Calculated properties

[r²SCAN, with faces that PET-OMat relaxed and DFT didn't] rhombohedral CsGdO2 in R3m: formation energy of a 5 nm nanoparticle (slabs relaxed with an MLIP only) = -2.746 eV/atom